DFT results

HSE06 ΔSCF on r²SCAN+rVV10 geometries predicts that a surface Ga atom (bonded to 3 N, and to Cl of the adsorbate; 0.1 Å above the adsorbate-free surface's top heavy atom) beside reacted Cl2 (split into Cl (on N) and Cl (on Ga)) on clean (10-10)-oriented GaN surface (1.01 nm⁻² coverage) (remark: its lab check passed, but had no case like this; its calibration, in a metal, may not carry over; other products may be lower) has a core-level Ga 2p3/2 binding energy (from the vacuum level of the adsorbate-free surface, calibrated to one measured line) of 1122.31 eV.
r2SCAN gives a Ga atom (bonded to 4 O; 3.81 Å from the defect) at an O vacancy holding one H (charge +1; as H on metal; the missing O was bonded to 2 Ga and 1 Zn; nearest metals Ga at 2.1 Å, Zn at 2.4 Å, Ga at 2.5 Å, Ga at 2.6 Å and Zn at 3.2 Å) in a-GaZnO (Ga:Zn = 2:1) (remark: such values missed their lab check; a learned potential made the glass) a quadrupole coupling C_Q of ⁷¹Ga of 28.3 MHz and a field-gradient asymmetry η of 0.63.
PBEsol on r²SCAN geometries gives an added La atom in a-Ti47N33O20 (relaxed from the largest voids, site-averaged) (remark: the same calculation in r2SCAN missed its lab check; a learned potential made the glass; other atoms move most in some hops; the glass settled further at some sites; single hops understate the barrier to diffusion) a barrier of the easiest single hop of 1.68 eV and a solution energy at the easiest hop's saddle (against bulk La) of 0.24 eV.
DD-PBE0 gives oxygen vacancy in amorphous Al–Sn–Zn–O (Al:Sn:Zn = 1:2:4) (remark: a learned potential made the glass; leaves out levels buried in the valence band) a standard deviation over sites of the filled Kohn-Sham defect level (charge 0) of 0.28 eV.
r²SCAN+rVV10 gives the reaction Sn-O + NH3 → Sn-NH2 + H-O of one molecule with one Sn-O bond in SnO2 (amorphous) (scission of a representative 2.07 Å bond, with 5 O around the attacked tin and 3 Sn around the leaving oxygen, whose other bonds lie 113° and 128° from it) (remark: a learned potential made the glass; the attacked bond doesn't fully break) a calculated gap of the cell at Γ (at the transition state) of 0.95 eV and a calculated gap of the cell at Γ (in the product) of 1.08 eV.
PBEsol gives perovskite BaTiO3:Mg,W (1 Mg_Ti + 1 W_Ti per 8 f.u.) (lowest-energy arrangement identified, zero stress, space group Cm (No. 8)) (remark: not checked against measurements) a lowest zone-center optical phonon (40-atom cell, no LO-TO splitting) of 84 cm-1 and a highest zone-center optical phonon (40-atom cell, no LO-TO splitting) of 823 cm-1.
harmonic transition-state theory on RPBE//rev-vdW-DF2 predicts that the step Mo((CH3)3CN)2(N(CH3)2)2* ⟶ Mo((CH3)3CN)2(N(CH3)2)* + N(CH3)2* over Mo(110) bearing 4.6 × 10¹⁴ CO cm⁻² (surface cell area 1.75 nm²) (remark: any barrier to entering the layer is left out; may be too fast, as any rise to the separated fragments isn't counted) has a log10 of the reaction probability per collision from the gas (300 °C, if the layer doesn't block it) of -15.5.
HSE06 on r²SCAN geometries predicts that an O atom (bonded to 1 In and 2 Ga; 2.39 Å from the defect) at an O vacancy holding one H (charge -1; as H on metal; the missing O was bonded to 2 Ga and 1 Zn; nearest metals Ga at 1.3 Å, Ga at 1.7 Å, Zn at 2.1 Å, Ga at 3.0 Å and Ga at 3.5 Å) in non-crystalline In–Ga–Zn oxide with [In]:[Ga]:[Zn] = 1:4:1 (remark: such values missed their lab check; a learned potential made the glass; metals trap two of the electrons, and in HSE06 such forms are almost never as stable as charge +1) has a quadrupole coupling C_Q of ¹⁷O of 6.04 MHz.
LDA predicts that wurtzite AlN with Ga on 4.17% of the cation sites and La on 4.17% of the cation sites (stress-free, one quasi-random Al44Ga2La2N48 cell, uniform polarization reversal through the layered hexagonal structure) (remark: the same calculation in r2SCAN+rVV10 missed its lab check; real films switch at far lower fields) has an intrinsic coercive field from the path's steepest slope (forward) of 29.9 MV/cm and an intrinsic coercive field from the path's steepest slope (backward) of 30.2 MV/cm.
r²SCAN on HSE06 geometries predicts that a tantalum-on-aluminum substitution (Ta(Al)) in corundum (aluminum oxide) (charge -3, spin 1/2, about C1 symmetry, nucleus: Al with 6 O at 1.86 to 2.07 Å, 3.59 Å from the atom with the most spin) (remark: this charge is never the stable one; the isotropic part lacks core polarization) has an isotropic ²⁷Al hyperfine coupling a of 11.9 MHz and an axial ²⁷Al hyperfine coupling b (A∥ = a + 2b) of 0.86 MHz.
optB88-vdW//rev-vdW-DF2 gives the reaction Rh(cyclo[CH2CHCHCHCHCH])(MeCp)* → Rh(MeCp)* + cyclo[CH2CHCHCHCHCH]* on Rh(100) (remark: the same calculation in rev-vdW-DF2 missed its lab check; a bond is so stretched that an adsorbate may be little more than its pieces; the barrier may be too low, as DFT didn't follow the whole path) an activation barrier from the adsorbed reactant of 0.39 eV.
rev-vdW-DF2//r²SCAN+rVV10 gives the reaction Al* + F* + iPrOH(g) → Al(OiPr)* + HF(g) at a top Al atom (originally bonded to 5 F) on α-AlF3(01-12) (CN = 5 site) (1.92 nm² surface cell) (remark: not checked against measurements) a reaction energy of the ligand's uptake of -0.03 eV.
HSE06 gives a calcium-on-aluminum substitution adjacent to a titanium-on-aluminum substitution (Ca(Al)–Ti(Al)) in aluminum nitride (charge -1, spin 1/2, about Cs symmetry, nucleus: Al with 4 N at 1.84 to 1.90 Å, 3.16 Å from the atom with the most spin, mean of 2 alike) (remark: the isotropic part lacks core polarization) a principal ²⁷Al hyperfine value (smallest in size) of 8.35 MHz, a principal ²⁷Al hyperfine value (middle in size) of 8.59 MHz and a principal ²⁷Al hyperfine value (largest in size) of 11.4 MHz.
rev-vdW-DF2 predicts that the band of the O-H stretch of weakly hydrogen-bonded OH bonded to Si (one mode per cell) at the reacting site before the step Al-O-H* + Hf(NMe2)4 → Al-O-Hf(NMe2)3* + HNMe2 (earlier: AlMe3 monomer binds at O-H and loses Me as CH4, then H2O replaces the grafted group's Me with OH, releasing CH4 (twice)) on (101)-oriented alpha-cristobalite SiO2 with 4.9 Q3 Si-OH surface sites per nm² (cell area 1.6 nm²) has a mean length of the stretching bonds of 0.974 Å.
r²SCAN on r²SCAN+rVV10 geometries predicts that an N atom (bonded to 2 C and Si; one of 2 alike) of intact adsorbed SiH2(NMe2)2 on p(2×2)-O/Ir(111) (0.25 ML, fcc hollow) (0.98 nm⁻² coverage) (remark: at best metastable, as a reacted form is lower) has a Bader charge of N (ground state) of -1.56 e, a Bader charge of N (with the core hole, counting its charge) of -1.33 e and an adsorbate's gain of Bader electrons with the core hole (which overstates the charge transfer) of 0.44.
r²SCAN + defect scattering theory predicts that the carbon interstitial adjacent to an aluminum monovacancy (C(i)–V(Al)) in tantalum trialuminide [I4/mmm] (Al vacancy on the 4d site, D0_22 structure) (remark: not checked against measurements; only the initial slope, as a whole at.% may add far less; spin-orbit coupling would change it) has a residual resistivity in the dilute limit (averaged over directions) of 90.2 μΩ cm per at.%, a residual resistivity in the dilute limit (along a) of 83.5 μΩ cm per at.% and a residual resistivity in the dilute limit (along c) of 104 μΩ cm per at.%.